Calculated properties

RbDySnCl<sub>6</sub> (space group #149) by r2SCAN+rVV10 shifted to the HSE06 gap => refractive index for 589 nm light polarised normal to the c axis 1.85, refractive index at 589 nm for light polarized along c 1.79
Cs4OI2 (space group I4/mmm) by r2SCAN+rVV10 => valence-band hole effective mass within the ab plane 0.79 m0
TlAgGeSe<sub>3</sub> (space group #11) by r2SCAN+rVV10 => formation energy relative to the convex hull 42 meV atom⁻¹, cohesion energy 3.25 eV atom⁻¹, volumetric mass density 6.50 g/cc, DFT+SOC formation energy -0.274 eV atom⁻¹
EuB3O6 (space group C2/c) by r2SCAN meta-GGA => enthalpy of formation -2.8 eV atom⁻¹
C16H20FNO2 (space group P1) by r2SCAN+rVV10 => enthalpy of formation -0.2 eV atom⁻¹
(NH<sub>4</sub>)<sub>2</sub>C<sub>4</sub>N<sub>12</sub> (space group #12) by r2SCAN+rVV10 => conduction-band effective mass along the bc-plane normal 30 m0
Sc<sub>2</sub>Ir<sub>3</sub>PtSi<sub>4</sub> (space group #115) by r2SCAN meta-GGA => electronic density of states at the Fermi level N(E<sub>F</sub>) 0.32 per eV per atom
Fe<sub>3</sub>VSe<sub>4</sub> (space group #81) by r2SCAN meta-GGA => effective mass of electrons 2.80 m0
ZrZn<sub>2</sub>Sn (space group #123) by r2SCAN meta-GGA => B<sub>0</sub> 103 GPa
Ti<sub>3</sub>AuO (space group #221) by r2SCAN meta-GGA => enthalpy of formation -1.4 eV atom⁻¹
Sr<sub>3</sub>Rh<sub>2</sub>Pd<sub>2</sub>As<sub>4</sub> (space group #164) by r2SCAN meta-GGA => As 4p electron count per atom (filled states) 4.0, As 4p-band center vs. E<sub>F</sub> (occupied states) -3.17 eV
BaNdSn<sub>2</sub>S<sub>6</sub> (space group #26) by HSE06 hybrid DFT (remark: 4f levels left out) => calculated bandgap energy 1.0 eV